Simulation summary

crystal & theory & remark & activation barrier from the separately adsorbed reactants [eV] \\
\hline
the reaction cyclo[CCHCHCH(O)CHCH]* + O* → cyclo[CCCHCH(O)CHCH]* + OH* on Ir(100) & optB88-vdW//rev-vdW-DF2 & the same calculation in rev-vdW-DF2 missed its lab check; the barrier may be too low, as DFT didn't follow the whole path & 1.34 \\